(110)-oriented Ti2V2GaS8 surface (Imm2), 9.7 Å film by DFT (PBEsol) => computed energy band gap 0.0 eV
InGa4Al3N8 (Pm), neutral Ga vacancy (site 4 of 4), 64-atom cell, from the pure elements by SCAN+rVV10 (remark: doubtful: it includes the strain energy of another functional's geometry) => defect formation energy 7.4 eV